{"formula": "low-density a-InGaZnO₄ model with ρ = 5.53 g·cm⁻³", "case": "O atom (bonded to 2 Ga and 1 Zn at 1.83 to 1.99 Å), quenched sample no. 6, free of defects", "xc": "r2SCAN with semicore states", "remark": "such values missed their lab check; a learned potential made the glass", "C_Q (e²qQ/h) of ¹⁷O [MHz]": 4.66}